Simulation summary

Crystal, Space group, System, Theory, Result
Sc5Ga2N7, C2/m, -, MACE-MPA-0 (machine-learned potential), bulk modulus B0 197 GPa
SnRuCa₂O₆, #123, lattice fixed to that of Pb₂RuSnO₆, DFT-PBE, average DOS within approximately ±0.2 eV of the Fermi level 0.279 states/eV per atom